Simulation summary

Crystal  Space group  System  Theory  Remark  Result
the reaction Mo((CH3)3CN)2(N(CH3)2)2* → Mo((CH3)3CN)2(CH3NCH2)(N(CH3)2)* + H* on Mo(110) precovered with 4.6 CO per nm²  -  1.75 nm² cell  harmonic transition-state theory on rev-vdW-DF2  this method missed its lab check on clean surfaces' barriers; may be too fast, as any rise to the separated fragments isn't counted  log₁₀ of the forward rate constant kf (s⁻¹) at 200 °C 10.0; log₁₀ of the forward rate constant kf (s⁻¹) at 300 °C 10.6; log₁₀ of the forward rate constant kf (s⁻¹) at 400 °C 11.0
Ti₂AlC  P6₃/mmc  antimony at the aluminum position  RPBE on r²SCAN geometries  not checked against measurements  solution energy of Sb relative to bulk Sb and bulk Al -0.68 eV
Ga₂O₃ in the amorphous state  -  O atom (bonded to 4 Ga; 3.52 Å from the defect) at an O vacancy holding one H (charge -1; as H on metal; the missing O was bonded to 3 Ga; nearest metals Ga at 1.7 Å, Ga at 1.7 Å, Ga at 2.0 Å, Ga at 3.3 Å and Ga at 3.3 Å)  DFT-r2SCAN  not checked against measurements; a learned potential made the glass; metals trap two of the electrons; without the cell's charged background, about 0.2 eV higher per unit of positive charge; with the core hole its sign may differ  initial-state O 1s core-level shift (CLS) from the mean O binding energy in the defect-free film 0.17 eV; ΔEB(O 1s, initial state) with respect to the same site in the defect-free cell -0.12 eV
α-cristobalite SiO2(101) with 4.9 single silanols per nm²  -  band of the Si-O stretch of OH bonded to Si (mixed with the bend of OH bonded to Si; motion of the slab's own bonds; 6 modes per cell) at the reacting site before the step O-H* + SiMe3(OMe) → O-SiMe2(OMe)* + CH4, 1.6 nm² cell  rev-vdW-DF2  such values missed their lab check in r2SCAN+rVV10  intensity-weighted band center in the harmonic approximation 894 cm⁻¹
amorphous oxide with a metal composition of In:Ga:Zn = 2:3:1  -  O atom (bonded to 2 Ga and 1 Zn; 2.47 Å from the defect) at interstitial H (charge -1; as a hydroxyl; nearest metals Ga at 2.5 Å, In at 2.7 Å, Ga at 2.9 Å, In at 2.9 Å and Ga at 3.1 Å)  DFT-r2SCAN  not checked against measurements; a learned potential made the glass; metals trap two of the electrons, and in HSE06 such forms are almost never as stable as charge +1; without the cell's charged background, about 0.2 eV higher per unit of positive charge; with the core hole its sign may differ  initial-state O 1s core-level shift (CLS) from the mean O binding energy in the defect-free film -0.18 eV; ΔEB(O 1s, initial state) with respect to the same site in the defect-free cell -0.14 eV
OH adlayer on the Al-terminated Ni₂Al₃(101̄1) surface  -  1.21 nm² of surface per periodic cell  rev-vdW-DF2  not checked against measurements; the surface itself rearranges; at best metastable in rev-vdW-DF2  mean formation energy per adsorbate at 14.1 per nm², against H₂O(g) and H₂(g) -1.54 eV; mean formation energy per adsorbate at 14.9 per nm², against H₂O(g) and H₂(g) -1.50 eV; mean formation energy per adsorbate at 16.5 per nm², against H₂O(g) and H₂(g) -1.41 eV; mean formation energy per adsorbate at 17.4 per nm², against H₂O(g) and H₂(g) -1.33 eV
amorphous In-Ga-Zn oxide (In:Ga:Zn = 3:2:1)  -  O atom (bonded to 1 In and 2 Ga at 1.83 to 2.10 Å), defect-free, quenched sample 4  HSE06 on r²SCAN geometries  such values missed their lab check; a learned potential made the glass  electric quadrupole coupling constant C_Q of the O-17 nucleus 5.03 MHz
reaction CH3* → CH2* + H* on Si-terminated PtSi(011) (axes b < a < c) precovered with 3.8 CH3 per nm²  -  1.58 nm² of surface per periodic cell  harmonic transition-state theory on optB88-vdW//rev-vdW-DF2  the same calculation in rev-vdW-DF2 missed its lab check on clean surfaces' barriers  log₁₀ of the forward rate constant kf (s⁻¹) at 200 °C -6.6; log₁₀ of the forward rate constant kf (s⁻¹) at 300 °C -3.3; log₁₀ of the forward rate constant kf (s⁻¹) at 400 °C -1.0; log₁₀(k_−1/s⁻¹), reverse step, per site with θ = 1 for each reacting adsorbate, T = 300 °C 3.6
aqueous conversion of [Zr(C7H5O3)(OH)3(H2O)2] (octahedral, singlet, ligand bound by 1 carboxyl O, protonated at phenolic O) to [Zr(C7H4O3)(OH)2(H2O)2] (octahedral, singlet, ligand bound by 1 carboxyl O and 1 phenolic O)  -  balanced by liquid water; ligand, in any protonation state: salicylate  ωB97M-V/SMD//B3LYP-D4 with 12 explicit outer waters and a learned potential's vibrations  not checked against measurements; unsure by about 10 kJ/mol  standard ΔG at 25 °C 6.0 kJ/mol
amorphous oxide with a metal composition of In:Ga:Zn = 5:1:3  -  O atom (bonded to 2 In and 1 Ga at 1.81 to 2.16 Å), pristine, quenched model 5  HSE06 on r²SCAN geometries  such values missed their lab check; a learned potential made the glass  electric quadrupole coupling constant C_Q of the O-17 nucleus 5.51 MHz
ferroelectric lithium metaniobate  R3c  silver interstitial  DFT-HSE06  this charge state isn't settled  nearest-neighbour distance dNN of Ag (neighbour: O), charge +5 1.97 Å; nearest-neighbour distance dNN of Ag (neighbour: O), charge +4 2.00 Å
CH₃CHCHC(CH₃)O on the Al/Cu-terminated η2-CuAl(001) surface, with a the longest and b the shortest cell axis  -  -  optB88-vdW//rev-vdW-DF2  the same calculation in rev-vdW-DF2 missed its lab check on binding energies  adsorption Gibbs free energy ΔG_ads(T, p) at T = 200 °C and p = 10 Pa, harmonic approximation -1.52 eV; adsorption Gibbs free energy ΔG_ads(T, p) at T = 300 °C and p = 10 Pa, harmonic approximation -1.21 eV; adsorption Gibbs free energy ΔG_ads(T, p) at T = 400 °C and p = 10 Pa, harmonic approximation -0.92 eV
aqueous Hf-O scission with HF₂⁻ as the etching species (HfF₃-OHf(OH)₃ cluster for HfO₂)  -  3 extra explicit H2O, [etchant] = 1 M, incoming ligand coordinates to the metal first  ωB97M-V/C-PCM//B3LYP-D4  this method missed its lab check; includes the metal's uptake of water; the metal may hold too few waters; forms with a further bridge, which can be much lower, were left out  ΔG(separated reactants → reactant complex) at 25 °C -152.2 kJ/mol; G(TS1) − G(separated reactants) for Hf–F bond formation with H transfer at 25 °C -125.8 kJ/mol; ΔG of the first intermediate (bond unbroken, new non-aqua ligand on the metal) vs. separated reactants at 25 °C -238.2 kJ/mol; ΔG(separated reactants → TS2) for Hf–F bond formation with transfer of H at 25 °C -200.6 kJ/mol; free energy of intermediate 2, with the bond unbroken and a new non-aqua ligand on the metal centre, relative to the isolated reactants at 25 °C -270.8 kJ/mol; Gibbs free energy of TS3 (Hf-O bond cleavage) relative to the separated reactants at 25 °C -213.7 kJ/mol
solid SeOF2  -  molecular crystal, space group Pca21, 4 formula units per primitive cell  PBE0-D4//rev-vdW-DF2  the same calculation in rev-vdW-DF2 missed its lab check on differences between like compounds; the crystal's bond lengths may be wrong, to judge by measurements  vibrationless sublimation energy Δ_subE at 0 K 73.3 kJ/mol; solid-to-gas enthalpy change at 298 K 68.6 kJ/mol; static sublimation energy (D4 dispersion term only) 39.5 kJ/mol
HfO2  Pca21  N on O's site next to interstitial H, charge -1, spin 1/2, on the O site with 3 Hf at a mean 2.10 Å, about C1 symmetry, nucleus: Hf with 7 O at 2.07 to 2.39 Å, 3.21 Å from the atom with the most spin  DFT-HSE06  hardly checked against measurements for such a metal; this charge is never the stable one; the electron may be partly the host's own; the orbital term is left out, and may be large; the isotropic part lacks core polarization  smallest-magnitude principal value of the ¹⁷⁷Hf hyperfine tensor 2.19 MHz; ¹⁷⁷Hf A-tensor eigenvalue of intermediate magnitude -12.0 MHz; principal component of A(¹⁷⁷Hf) with the largest absolute value -17.1 MHz
bare (101̄0) face of GaN  -  F atom (in F3S; bonded to S; F-S 1.67 Å) of reacted SF6 (split into F3S (on N), F (on N) and 2 × F (on Ga)), adsorbate coverage of 1.01 per nm²  r²SCAN ΔSCF on r²SCAN+rVV10 geometries  not checked against measurements; other products may be lower  F 1s core-level shift (CLS) from the line of F bound to S in gas-phase SF₆ -5.11 eV; ΔBE_initial(F 1s) vs. F bonded to S in SF₆(g) -2.53 eV; final-state relaxation contribution to the F 1s chemical shift from fluorine bonded to sulfur in the free SF₆ molecule -2.58 eV
tetragonal barium metatitanate  -  rhodium at the titanium position  DFT-HSE06  the perfect host is probably unstable at 0 K; less sure for a partly filled d or f shell; the host's gap is unsure  transition level ε(2+/1+) measured from the VBM 0.47 eV
red copper oxide  Pn3̄m  magnesium at the copper position, overall spin moment 1 μB when the defect charge is 0, 0 μB when it is -1, metastable arrangement when it is 0  HISS  such values missed their lab check  Franck–Condon shift dFC in charge state 0, from the geometry of charge state -1 0.25 eV; Huang–Rhys factor in charge state 0, starting from the geometry of charge state -1 18; effective mode energy in charge state 0, one-dimensional 0/-1 configuration coordinate 13 meV; Franck–Condon shift dFC in charge state -1, from the geometry of charge state 0 0.27 eV; Huang–Rhys factor in charge state -1, starting from the geometry of charge state 0 16; effective mode energy in charge state -1, one-dimensional 0/-1 configuration coordinate 15 meV
clean Au(111)  -  ordered monolayer of the phosphonic acid C18H39O3P (R-PO(OH)2 → RPO3* + H2, R = octadecyl), surface density 3.92 molecules per nm², 2 in each cell  optB88-vdW on rev-vdW-DF2 geometries  not checked against measurements; without the herringbone reconstruction  reaction energy per molecule relative to the uncoated surface and gas-phase molecules (negative = favorable) -0.85 eV
reaction CH₃CH₂OH* + O* → CH₃CH₂O* + OH* on Ru(0001) precovered with 9.8 O per nm²  -  1.02 nm² of surface per periodic cell  RPBE//rev-vdW-DF2  -  reverse Ea relative to isolated adsorbed products 0.11 eV; transition-state energy relative to that on the clean surface, both referenced to the gas phase 0.63 eV
SiHCl₂* on Ni/Si-terminated NiSi(111) with 1.9 EtCp/nm²  -  1.54 nm² of surface per periodic cell  rev-vdW-DF2  this method missed its lab check on clean surfaces  reaction energy to form it from the gases HCl, SiH₄ and H₂ -2.78 eV
product complex of the gas-phase abstraction Rh(EtCp)(CO)2 + F → Rh(cyclo[C(CHCH3)CHCHCHCH])(CO)2 + HF  -  spin-1/2 state  ωB97M-V//ωB97X-D3(BJ)  not checked against measurements  ΔH_298 with respect to the isolated reactants -217.9 kJ/mol
bare rutile SnO2(110)  -  ordered monolayer of the phosphonic acid C2H7O3P (R-PO(OH)2 → RPO3H* + H*, R = ethyl, H* on a surface anion), 4.66 molecules per nm², 2 per cell  r²SCAN+rVV10 on rev-vdW-DF2 geometries  not checked against measurements; sensitive to the slab's thickness; not every molecule is bonded to the surface  reaction energy per molecule relative to the uncoated surface and gas-phase molecules (negative = favorable) -2.98 eV
Ni solute at the Σ9(114)[11̄0] STGB in fcc Rh  -  solute at the Rh site with the most free volume, 1 atom per 1.23 nm²  DFT-r2SCAN  this method missed its lab check  E_seg relative to a substitutional site in bulk Rh (negative if bound) 0.05 eV
rutile TiO2 with 1 Bi for Ti and 1 interstitial H in 16 formula units  -  lowest arrangement found, stress-free, space group P1, the ideal rutile cell's axes a ≤ b  r²SCAN+rVV10  this method missed its lab check; the rutile cell can't hold a distortion that may lower it; functionals disagree on how polar it is; the cell is polar, so this may be a frozen ferroelectric's response; undoped rutile TiO2 comes out much too soft  soft phonon frequency for polarization along a 30 cm⁻¹; ω_soft (E ∥ b) 30 cm⁻¹; c-axis soft-mode frequency 45 cm⁻¹; fraction of the a-axis ionic permittivity due to the soft mode 0.45; fractional soft-mode contribution to ε_ion along b 0.57; relative weight of the soft mode in the phonon part of the permittivity (E ∥ c) 0.13
copper  Fm3̄m  interstitial O paired with Co substituting for Cu, periodic simulation cell of 108 sites  DFT-r2SCAN  -  Co–O separation in the most stable configuration found 1.91 Å
shorted metal-ferroelectric-metal structure of Pca2_1 Hf₀.₅Zr₀.₅O₂(001) with Mo(110) as top and bottom electrodes  -  8 cation monolayers, chemically ordered alloy, epitaxially strained bcc Mo, ideal abrupt monodomain, nonpolar reference cubic fluorite, Ta substituted for the electrode metal in the plane next to the film at the top interface, P pointing toward the bottom, away from the top interface  PBEsol on r²SCAN+rVV10 geometries  the same calculation in HSE06 missed its lab check  electron Schottky barrier height with polarization pointing away from the interface 1.09 eV; electron Schottky barrier height with polarization pointing toward the interface 1.27 eV; p-type SBH (polarization away from the interface) 2.95 eV; hole barrier height for polarization directed toward the interface 2.77 eV
the reaction RuCl4* → RuCl3* + Cl* on Al-terminated RuAl(100) precovered with 16.7 H per nm²  -  1.07 nm² cell  rev-vdW-DF2  this method missed its lab check on clean surfaces' barriers; the layer rearranges into a higher form than its reference, and a lower one may exist; any barrier to entering the layer is left out  TS energy vs. gas-phase reactant -6.36 eV
amorphous oxide with a metal composition of In:Ga:Zn = 1:3:6  -  Ga atom (bonded to 4 O; 3.60 Å from the defect) at an O vacancy (charge 0; the missing O was bonded to 1 Ga and 3 Zn; nearest metals Zn at 1.7 Å, Zn at 1.7 Å, Zn at 1.9 Å, Ga at 2.1 Å and Ga at 3.3 Å)  LAK on r²SCAN geometries  such values missed their lab check; a learned potential made the glass  ⁷¹Ga C_Q 9.3 MHz
(101)-oriented anatase TiO₂ with a clean surface  -  reaction ZnEt* → Zn* + Et* (further dissociation; following ZnEt2 → ZnEt* + Et*; the grafted Zn is bonded to two O of the surface), cell cross-section 1.16 nm² parallel to the surface  r²SCAN+rVV10  -  ΔZPE‡ -0.02 eV; zero-point vibrational contribution to the energy of reaction -0.02 eV
amorphous InGaZnO₄ (quenching rate = 270 K/ps) with one O atom replaced by F  -  O site originally coordinated by two Ga at 1.90 and 2.04 Å and two In at 2.12 and 2.30 Å  DD-PBE0  a learned potential made the glass; not checked against measurements; one site in one model; includes a lasting rearrangement of the glass  Fermi level, counted upwards from the conduction band minimum, at which the ion takes two electrons and parts into a neutral O vacancy and a distant ion (charge +1) 0.38 eV
the aqueous cleavage of the Si-N bond of Si(OSiH3)(NH2)2-NHSiH3 (a cluster model of silicon oxynitride) by HF with HCl  -  3 further explicit waters, etchant at 1 mol/L, its parts already together, associative path  r²SCAN-D4/SMD//B3LYP-D4  this method missed its lab check  ΔG(separated reactants → reactant complex) at 25 °C -31.4 kJ/mol; Gibbs activation energy ΔG‡ of TS1 measured from the separate reactants (4 H transfers with formation of the Si-F bond, 25 °C) -10.8 kJ/mol; ΔG(INT1, adduct) at 25 °C relative to separated reactants -91.8 kJ/mol; Gibbs free energy change ΔG on going from the separated reactants to the second TS (Si–O bond formation) at 25 °C -61.4 kJ/mol; Gibbs free energy change from the separated reactants to the second intermediate, an adduct, at 25 °C -95.5 kJ/mol; G_rel of the 3rd TS (3 H transfers, T = 25 °C, separated reactants as reference) -75.9 kJ/mol